First-principles data

Task: estimate the ωB97M-V//ωB97X-D3(BJ) result for the gas-phase dissociation SnCl2(OH)⁺ → SnCl2 + OH⁺ (remark: not checked against measurements).
Answer: ΔE of dissociation at 0 K 6.33 eV